DFT results

| crystal | space group | method | mean atomic volume [Å³/atom] |
|---|---|---|---|
| monoclinic Al2Ga2Se5Te | Cm, #8 | r2SCAN+D3(BJ) | 23.9 |
| Mg2ScPb | P4/mmm | DFT (LDA) | 21.5 |
| orthorhombic CuHfZn | Immm, #71 | DFT-PBEsol | 15.2 |
| Sn2GeSi | P3m1 | GFN1-xTB (tight binding) | 27.6 |